Simulation summary

formula	symmetry	case	functional	cell volume per atom [Å³ per atom]
AgAlB4C4	P2/m	under uniaxial strain of +0.5% in the [001] direction	PET-OMAD-S (machine-learned potential)	9.5